DFT results

ordered Ge₀.₂₅Si₀.₇₅ in #148 (+0.5% biaxial strain in the (0001) plane) was studied in LAK, where its DOS near E_F (about ±0.2 eV) equals 0.033 states/eV per atom.
In₃Pd₂ in #164 was studied in SCAN, where its DOS near E_F (about ±0.2 eV) equals 0.268 states/eV per atom.